DFT results

Within DFT-HSE06, $\mathrm{Cr_{B}}$ in cubic B1 N1 [#216] (charge +1, spin 1, about Td symmetry, nucleus: B with 4 N at 1.56 to 1.57 Å, 3.62 Å from the atom with the most spin, mean of 6 alike) (remark: in a test radical the isotropic part was over 25% off the all-electron value) is found to have a smallest-magnitude ¹¹B A-tensor principal component of -0.40 MHz, a principal ¹¹B hyperfine coupling constant with the second-largest absolute value of -0.41 MHz, a boron-11 HFC principal value (largest in magnitude) of 1.35 MHz and a core polarisation term of the ¹¹B isotropic HFCC of 0.00 MHz.